DFT results

When intermetallic Ba₅Ag₃ [#140] is calculated with r2SCAN meta-GGA, the electrons outside the atoms per formula unit is 0.02.